Calculated properties

## triclinic BaMnGe$_{2}$Cl$_{8}$ (P$\bar{1}$)
r²SCAN+U+rVV10 results
E_above_hull: 58 meV atom⁻¹
mass density: 3.18 g/cm³

## orthorhombic MoO$_{3}$ (Pnma)
r²SCAN shifted to the HSE06 gap results
long-wavelength index of refraction: 2.33
ε$_{∞}$: 5.43
589 nm refractive index: 2.45
optical birefringence (λ → ∞): 0.220
birefringence value (Δn) at λ = 589 nm: 0.282
Abbe number (ν$_{d}$): 14
experiment: refractive index 2.3, electronic permittivity 5.31